First-principles data

| Formula | Symmetry | Method | Ratio of the density of states at the Fermi level to its mean on the fuller side | Mean density of states on the fuller side [per eV per atom] |
|---|---|---|---|---|
| Zr5Sn3C | P63/mcm | r²SCAN | 0.98 | 0.65 |